Formula & Case & Theory & Remark & Result \\
\hline
GaN(0001) with three F for every four top Ga atoms & ligand transfer F* + SiHCl(CH3)2 → Cl* + SiHF(CH3)2, which hands Cl to a top Ga atom (originally bonded to 3 N and 3 F), 1.40 nm² cell & rev-vdW-DF2//r²SCAN+rVV10 & not checked against measurements; other bonds change too; the polar slab has an unscreened field & overall reaction energy, separated reactants to separated products -0.60 eV; product desorption energy 0.99 eV \\
surface reaction CHCHCCH_ads → CHCCHC_ads + H_ads on single-crystal Ir(100) & - & optB88-vdW//rev-vdW-DF2 & not checked against measurements & ΔE$_{r}$ (each adsorbed species calculated separately) 0.24 eV \\
otherwise H-passivated Ge(001)-2×1 surface & reaction Si2H5* + H* → SiH2* + SiH4(g) (elimination from an adsorbed fragment; the group's SiH3 leaves with the other site's H, and its Si atom bonds to that site) at neighbouring atoms of two dimers in one row (Ge-Si2H5 and Ge-H), 2.56 nm² cell & r²SCAN+rVV10 & not checked against measurements & ΔE$_{rxn}$ (separated products) 1.08 eV; ΔE(ads. products), pre-desorption reaction energy 0.89 eV; desorption energy of the gaseous product 0.20 eV \\
amorphous GeSe2 & reaction Se-Se + HCl → Se-Cl + H-Se of one molecule with one Se-Se bond, at one 2.4 Å bond picked for a low transition state, with the attacked Se bonded to 1 Ge and 1 Se, and the leaving Se to 1 Ge and 1 Se at an angle of 94° to the bond & r²SCAN on r²SCAN+rVV10 geometries & the same calculation in r2SCAN+rVV10 missed its lab check on reaction energies; a learned potential made the glass & product-state energy with the free molecule plus empty glass as the zero of energy (negative = more stable) 0.99 eV \\